DFT results

With r2SCAN+rVV10, we obtain for a surface Ru atom (bonded to 6 Al and 4 Ru, and to Si of the adsorbate; 0.1 Å above the adsorbate-free surface's top heavy atom; one of 2 alike) beside intact adsorbed SiCl2 on clean (110)-oriented RuAl surface (coverage 1.00 per nm²) (remark: at best metastable, as a reacted form is lower) a shortest Ru–Al bond length of 2.58 angstrom, a maximum bond distance r_max(Ru–Al) of 2.65 angstrom, a shortest Ru–Ru bond length of 2.85 angstrom, a largest bond length d(Ru–Ru) of 3.10 angstrom and a length of the Ru-Si bond to the adsorbed species of 2.35 angstrom.